First-principles data

| Compound | Space group | System | Functional | Remark | Result |
|---|---|---|---|---|---|
| In3Cu2Co2Sb3 | P3m1, No. 156 | - | PBEsol | - | DOS within ~0.4 eV of EF 0.475 states/eV per atom |
| TiFe2Rh | F-43m, No. 216 | (110) slab, 4.2 Å thick | PBEsol+SOC | doubtful | WF 4.49 eV |
| NiS2 (nickel disulphide) | - | (100) slab, ~9 Å thick | LDA | - | calculated energy gap 0.00 eV |
| Sr2CaPt8Pd | C2/m, No. 12 | neutral Sr self-interstitial (Sr(i)), 36-atom supercell, elemental reference states | HSE06 | doubtful: it includes the strain energy of another functional's geometry | defect formation energy 1.65 eV |